Calculated properties

Crystal, Symmetry, System, Method, Remark, Result
B2 MnPd, Pm-3m, -, r2SCAN, not the ground state; doubtful, average Fermi velocity 5.457 10⁵ m/s
MgPt2In, P4/mmm, -, OFR2, doubtful, average Fermi velocity 9.359 10⁵ m/s
Ca-In compound CaIn3, Pm-3m, -, MS1, doubtful, average Fermi velocity 10.02 10⁵ m/s
Mg-Zr-Ni compound MgZrNi2, Amm2, -, HSE06, doubtful, average Fermi velocity 3.706 10⁵ m/s
MoGeO2, R-3m, -, PBEsol, -, average Fermi velocity 6.221 10⁵ m/s; VRH shear modulus G 82.88 GPa; VRH-averaged elastic modulus E 211.9 GPa; C11 307.7 GPa; C12 113.1 GPa; C13 46.20 GPa
Mg-Sc-In compound MgSc2In, Pmmm, -, PBEsol, doubtful, average Fermi velocity 2.330 10⁵ m/s
Nb-Pt-Pd compound Nb2PtPd, P4/mmm, -, rSCAN, doubtful, average Fermi velocity 5.188 10⁵ m/s
Ir-Au compound Ir3Au, Cmmm, using the Pt3Au cell parameters, r2SCAN, doubtful, average Fermi velocity 3.304 10⁵ m/s
tin cadmium sulfide (SnCdS2), P3m1, using the SnHgS2 cell parameters, WC, doubtful, average Fermi velocity 3.541 10⁵ m/s
LaCuAs2, R-3m, -, HSE06, doubtful, average Fermi velocity 6.631 10⁵ m/s
gold indium antimonide (AuInSb2), P4/mmm, -, HSE06, doubtful, average Fermi velocity 9.625 10⁵ m/s
Zr-Ag-Al compound Zr2AgAl, P4/mmm, +0.5% [110] uniaxial strain, LDA, -, average Fermi velocity 3.493 10⁵ m/s
La-Ti-Zn compound LaTi2Zn, P4/mmm, -, r2SCAN, -, average Fermi velocity 2.789 10⁵ m/s; direction-averaged Drude plasma frequency 3.316 eV; Drude plasma frequency for light polarized in the basal plane 3.643 eV; mean ρ_0 × λ over crystal directions 16.96 10⁻¹⁶ Ω m²; basal-plane ρλ 14.31 10⁻¹⁶ Ω m²; ρ_0λ along c 26.93 10⁻¹⁶ Ω m²
ZnNbPt2, P4/mmm, on the lattice of MgNbPt2, HSE06, doubtful, average Fermi velocity 7.925 10⁵ m/s
ScHfCuZn, P4mm, -, optB88-vdW, doubtful, average Fermi velocity 1.967 10⁵ m/s
Cd-Pt-Ag compound Cd2PtAg, P4/mmm, using the Mg2PtAg cell parameters, optB88-vdW, doubtful, average Fermi velocity 7.886 10⁵ m/s
titanium silicide (TiSi), P4/mmm, using the TiAl cell parameters, r2SCAN, -, average Fermi velocity 4.711 10⁵ m/s
Ir2ZnAl, P4/mmm, -, PBEsol, doubtful, average Fermi velocity 9.691 10⁵ m/s
Hf-Ti-Ru compound HfTiRu2, Fm-3m, +2.4% biaxial (001) strain at constant perpendicular cell length, rSCAN, doubtful, average Fermi velocity 4.612 10⁵ m/s
zirconium indium silicide (ZrInSi2), P4/mmm, using the ZrInAl2 cell parameters, optB88-vdW, doubtful, average Fermi velocity 6.312 10⁵ m/s
copper silicide (CuSi), Immm, P = 7.5 GPa, HSE06, doubtful, average Fermi velocity 9.989 10⁵ m/s
Ba-Sr compound Ba3Sr, Cmmm, -, HISS, doubtful, average Fermi velocity 2.760 10⁵ m/s
Ba-Y compound BaY, P6_3/mmc, -, PBEsol, doubtful, average Fermi velocity 2.473 10⁵ m/s
tin telluride (SnTe), P4_2/mmc, -, mTASK, doubtful, average Fermi velocity 6.749 10⁵ m/s
Ba-La-Cd compound BaLa2Cd, P4mm, -, PBEsol, doubtful, average Fermi velocity 2.871 10⁵ m/s
V-Mo-Ir compound V2MoIr, Fm-3m, -, r2SCAN, doubtful, average Fermi velocity 3.109 10⁵ m/s
Zr-Sn compound ZrSn, Cmcm, -, PBEsol, doubtful, average Fermi velocity 3.492 10⁵ m/s
TaNbMo2, Fm-3m, -, HSE06, -, average Fermi velocity 7.912 10⁵ m/s
Ti3Cu, P4/mmm, -, HSE06, doubtful, average Fermi velocity 3.545 10⁵ m/s
W-Ru-Cu compound WRu2Cu, P4/mmm, using the WPt2Cu cell parameters, LDA, doubtful, average Fermi velocity 3.647 10⁵ m/s
indium gallium arsenide (InGaAs2), Pmm2, -, r2SCAN, doubtful, average Fermi velocity 10.74 10⁵ m/s
Ni-Cu-Ga compound Ni2CuGa, P4/mmm, using the Pt2CuGa cell parameters, AM05, doubtful, average Fermi velocity 3.222 10⁵ m/s